r²SCAN+rVV10 run on MFM capacitor at 0 V (ferroelectric: tetragonal P4mm PbZr0.5Ti0.5O3 (001), both electrodes: Pd (001)), 17 cation planes thick, ending in (Zr,Ti)O2, ordered alloy, fcc Pd strained to fit the film, abrupt single-domain model, planes counted from the interface that the polarization points away from (remark: not checked against measurements) finished: plane-resolved DOS at E = E_F in cation plane no. 7 = 1.2e-06 per eV per cation, plane-resolved DOS at E = E_F in cation plane no. 8 = 1.8e-06 per eV per cation, plane-resolved DOS at E = E_F in cation plane no. 9 = 5.3e-07 per eV per cation, plane-resolved DOS at E = E_F in cation plane no. 10 = 6.4e-06 per eV per cation, plane-resolved DOS at E = E_F in cation plane no. 11 = 1.9e-05 per eV per cation, plane-resolved DOS at E = E_F in cation plane no. 12 = 6.7e-05 per eV per cation
r²SCAN+rVV10 run on wurtzite-phase AlN(0001) layer between two tungsten (110) contacts held at the same potential, 8 cation planes thick, bcc W strained to fit the film, abrupt single-domain model, polarized from bottom to top, with one N vacancy in the outermost layer at the top interface, one per 42 Å², neutral cell, planes counted from the interface that the polarization points away from (remark: not checked against measurements) finished: plane-resolved DOS at E = E_F in cation plane no. 7 = 0.012 per eV per cation, plane-resolved DOS at E = E_F in cation plane no. 8 = 0.033 per eV per cation
r²SCAN+rVV10 run on wurtzite-phase Al0.67Sc0.33N(0001) layer between two molybdenum (110) contacts held at the same potential, 8 cation planes thick, ordered alloy with zigzag chains of the rarer cation, bcc Mo strained to fit the film, abrupt single-domain model, with 1/3 H added for each outermost cation at its top interface, polarized toward the top interface, planes counted from the interface that the polarization points away from (remark: not checked against measurements) finished: plane-resolved DOS at E = E_F in cation plane no. 7 = 0.011 per eV per cation, plane-resolved DOS at E = E_F in cation plane no. 8 = 0.047 per eV per cation
r²SCAN+rVV10 run on a shorted capacitor of tetragonal (P4mm) KNbO3 (001) between Fe(001) electrodes, 17 cation planes thick, ending in NbO2, bcc Fe strained to fit the film, abrupt single-domain model, planes counted from the interface that the polarization points away from (remark: not checked against measurements) finished: plane-resolved DOS at E = E_F in cation plane no. 7 = 0.00075 per eV per cation, plane-resolved DOS at E = E_F in cation plane no. 8 = 2.9e-05 per eV per cation, plane-resolved DOS at E = E_F in cation plane no. 9 = 0.0030 per eV per cation, plane-resolved DOS at E = E_F in cation plane no. 10 = 0.00014 per eV per cation, plane-resolved DOS at E = E_F in cation plane no. 11 = 0.014 per eV per cation, plane-resolved DOS at E = E_F in cation plane no. 12 = 0.00067 per eV per cation
r²SCAN+rVV10 run on shorted metal-ferroelectric-metal structure of Pca2_1 HfO2(001) with Zr(0001) as top and bottom electrodes, 8 cation planes thick, hcp Zr strained to fit the film, abrupt single-domain model, polarization counted from cubic fluorite, planes counted from the interface that the polarization points away from (remark: not checked against measurements; the electrode is strained by up to 7.1%; an electrode reconstructed) finished: plane-resolved DOS at E = E_F in cation plane no. 7 = 0.026 per eV per cation, plane-resolved DOS at E = E_F in cation plane no. 8 = 0.24 per eV per cation
r²SCAN+rVV10 run on short-circuited TiN(111)/Al0.67Sc0.33N(0001)/TiN(111) capacitor with a wurtzite film and Ti-terminated electrodes, 8 cation planes thick, ordered alloy with zigzag chains of the rarer cation, rock-salt TiN strained to fit the film, abrupt single-domain model, polarized from bottom to top, with one added H atom in the top electrode, one per 55 Å², neutral cell, planes counted from the interface that the polarization points away from (remark: not checked against measurements; the electrode is strained by up to 5.6%) finished: plane-resolved DOS at E = E_F in cation plane no. 7 = 0.0062 per eV per cation, plane-resolved DOS at E = E_F in cation plane no. 8 = 0.025 per eV per cation
r²SCAN+rVV10 run on MFM capacitor at 0 V (ferroelectric: tetragonal P4mm BaTiO3 (001), both electrodes: Pt (001)), 17 cation planes, terminated by TiO2, fcc Pt lattice-matched to the film, abrupt interfaces, single-domain polarization, all outermost cations at the top interface substituted by Al, P pointing to the top interface, planes counted up from the bottom (tail) side (remark: not checked against measurements) finished: plane-resolved DOS at E = E_F in cation plane no. 7 = 0.00072 per eV per cation, plane-resolved DOS at E = E_F in cation plane no. 8 = 2.8e-05 per eV per cation, plane-resolved DOS at E = E_F in cation plane no. 9 = 0.0034 per eV per cation, plane-resolved DOS at E = E_F in cation plane no. 10 = 0.00015 per eV per cation, plane-resolved DOS at E = E_F in cation plane no. 11 = 0.019 per eV per cation, plane-resolved DOS at E = E_F in cation plane no. 12 = 0.00057 per eV per cation
r²SCAN+rVV10 run on shorted FeCAP made of (001)-oriented Pca21 Hf0.5Zr0.5O2 and (100)-oriented, oxygen-terminated RuO2 electrodes, 8 cation planes thick, ordered alloy, rutile RuO2 strained to fit the film, abrupt single-domain model, polarization counted from cubic fluorite, with 1/2 N added for each outermost cation at its top interface, polarized away from the top interface, planes counted from the interface that the polarization points away from (remark: not checked against measurements) finished: plane-resolved DOS at E = E_F in cation plane no. 7 = 0.0025 per eV per cation, plane-resolved DOS at E = E_F in cation plane no. 8 = 0.050 per eV per cation
r²SCAN+rVV10 run on wurtzite-phase Al0.86B0.14N(0001) layer between two iridium (111) contacts held at the same potential, thickness 8 cation layers, zigzag-chain ordering of the minority cation, fcc-Ir strained to the film's in-plane lattice, single domain, abrupt interfaces, P pointing from the first layer to the last (remark: not checked against measurements) finished: plane-resolved DOS at E = E_F in cation plane no. 7 = 0.0044 per eV per cation, plane-resolved DOS at E = E_F in cation plane no. 8 = 0.017 per eV per cation